Simulation summary

ErZrCo2 (space group Fm-3m), +1.5% biaxial strain in the (110) plane | HISS | calculated band-gap energy: 0.00 eV
cubic perovskite potassium manganese chloride, -1% biaxial strain in the (111) plane | HSE06 | calculated band-gap energy: 5.42 eV
W5Mo7 (space group P2/m), +2% biaxial strain in the (001) plane | r2SCAN | calculated band-gap energy: 0.00 eV
Mn3CuAl4 (space group Pmmm), +1.2% biaxial strain in the (001) plane | r2SCAN | calculated band-gap energy: 0.00 eV
Ir2RhSe8 (space group P-1) | HSE06 | calculated band-gap energy: 0.00 eV
titanium monosulfide (space group P-6m2), at 16 GPa | HSE06 | calculated band-gap energy: 0.00 eV
WMoO6, two-dimensional (2D) nanosheet, +2% biaxial strain in its plane | PBEsol (remark: doubtful: the cell isn't fully relaxed) | calculated band-gap energy: 1.44 eV
Fe3Ni7 (space group C2/m), +3% biaxial strain in the (001) plane | HSE06 | calculated band-gap energy: 0.00 eV
SrAuO2 (space group C2/m), -0.5% uniaxial strain along [010] | GW (G0W0@LDA) | calculated band-gap energy: 3.06 eV
Pb3S2Te (space group P-3m1), P-3m1 order with 33% unlike pairs | B1WC | calculated band-gap energy: 1.06 eV
Cr2BiTe6 (space group P-31m), no spin | PBEsol | calculated band-gap energy: 0.00 eV
CdSn3O4 (space group I4mm), at 2 GPa | HSE06+D3 | calculated band-gap energy: 0.71 eV
PoSe3 (space group Im-3m), +2.25% biaxial strain in the (001) plane, other dimensions held | MS0 | calculated band-gap energy: 0.00 eV
LiAg2TaSe4 (space group I-4), -3% uniaxial strain along [100] | HSE06 | calculated band-gap energy: 2.00 eV
NbW3S4Se4 (space group P-6m2) | HSE06+D3(BJ) | calculated band-gap energy: 0.00 eV
PdAuIn (space group I4mm) | HSE06 | calculated band-gap energy: 0.00 eV
Cs2K2ZnBi2 (space group R-3m) | optB88-vdW | calculated band-gap energy: 0.57 eV
Ba4Pt2AuZn (space group P-6m2), +2.4% biaxial strain in the (11-20) plane, other dimensions held | WC | calculated band-gap energy: 0.00 eV
Li4SnSiS6 (space group P1), +1.5% uniaxial strain along [100] | LDA | calculated band-gap energy: 2.29 eV
magnesium metavanadate (space group P-31m) | evGW0@PBEsol | calculated band-gap energy: 3.39 eV
aluminium sulfide (space group I41md), on the lattice of Al2Se3 | PBEsol | calculated band-gap energy: 3.02 eV [measured: unstrained Al2S3 (α, P61): band gap 4.1 eV (300 K)]
Fe6PtPdNi2 (space group P4mm), -4.5% biaxial strain in the (001) plane | HSE06 | calculated band-gap energy: 0.00 eV
AgAlPbO4 (space group I-4) | HSE06 | calculated band-gap energy: 0.00 eV
orthorhombic-I hafnia (space group Pbca), -1% uniaxial strain along [100] | HSE06 | calculated band-gap energy: 5.97 eV [measured: unstrained HfO2 (phase not stated): band gap 5.8 eV (approximate)]